Simulation summary

DFT-PBE run on Zintl phase TlNa(001) surface, film 15.0 angstroms in thickness (remark: doubtful) finished: density of states within about 0.2 eV of the Fermi level = 0.464 states/eV per atom
DFT (r2SCAN) run on NbTaC2 (space group R-3m), O_C, site fraction 1/14 finished: lattice constant a = 3.165 Å, lattice constant c = 15.55 Å, mean distance from the doped site to its 6 nearest neighbours = 2.375 Å, change in volume per atom = 0.355 %
DFT-PBEsol run on Ti2CO2(100) surface (space group I-4m2), film 8.2 angstroms in thickness finished: surface energy = 1.3 J/m²
DFT (LDA) run on Ga2CaP2 (space group P63/mmc), neutral Ga_P, 30-atom supercell, referenced to the pure elements (remark: doubtful: it includes the strain energy of another functional's geometry) finished: formation energy = 1.9 eV
PW91 run on CoNiAl2 (space group P4/mmm), Zn substituting for Co, 1 in 8 (remark: doubtful: it includes the strain energy of another functional's geometry) finished: substitution energy = 1.5 eV
PBE+D3 run on Mg2CdZnO4 (space group Amm2) finished: hole mass (harmonic mean over directions) = 2.456 m_e
RPBE+D3 run on Al2PCl (space group Pmn21), 2D sheet, N = 2 layers finished: electron affinity = 5.3 eV
PBE0 run on NaK2Cl3 (space group P-3m1), biaxially strained by +1.5% in the (0001) plane ({111} in cubic notation) finished: calculated widest gap near the Fermi level = 7.144 eV, calculated gap between filled and empty levels = 7.144 eV
MACE-MPA-0 (machine-learned potential) run on NbTi3CN3 (space group R3m) finished: elastic constant C44 = 190.8 GPa
r²SCAN+D3(BJ) run on BiCl (space group C2/m), neutral Vac_Bi (3-fold site), supercell of 24 atoms finished: mean outward shift of the defect site's first shell of neighbours = -0.285 Å, largest shift of a host atom = 1.594 Å
DFT-PBE run on C40 VSi2(0001) surface, film 10.6 angstroms in thickness (remark: doubtful: it includes the strain energy of another functional's geometry) finished: surface energy = 2.1 J/m²
DFT-PBEsol run on Bi2Sb2SeTe5, neutral Se_Bi (next to 1 Se and 5 Te) in a sheet, 20-atom supercell, referenced to the pure elements finished: formation energy = 1.3 eV
revPBE run on ZrO2 (space group Ccce), N_O, 25% N doping, -3.6% biaxial strain in the (110) plane finished: net spin moment of the cell = 0.976 μB, largest spin moment on one atom = 0.489 μB
MACE-MPA-0+D3(BJ) (machine-learned potential) run on Al5InAs2P4 (space group P1) finished: shear modulus (Hill average) = 39.62 GPa, Young's modulus (Hill average) = 104.2 GPa, highest zone-centre vibration of the computed cell = 435.8 cm⁻¹, energy of mixing from Al5InP6 and Al5InAs6 in the Cm structure = -1.675 meV/atom
PET-OMat-S (machine-learned potential) run on Pb5S4Te(110) surface (space group I4/m), film 6.7 angstroms in thickness finished: surface energy = 0.3 J/m²
DFT-PBE run on InGaBi2 (space group P42/nmc) finished: formation energy = 0.0 eV per atom